Computed values

Compound; Case; Theory; Remark; Standard Gibbs energy change at 25 °C [kJ/mol]
aqueous conversion of [Cu(C2H4NO2)(H2O)4]⁺ (octahedral, doublet, ligand bound by 1 amine N and 1 carboxyl O) to [Cu(C2H4NO2)(H2O)2]⁺ (square planar, doublet, ligand bound by 1 amine N and 1 carboxyl O); "balanced by liquid water; ligand, in any protonation state: glycinate"; r2SCAN-D4/SMD//B3LYP-D4 with no outer waters; not checked against measurements; 4.9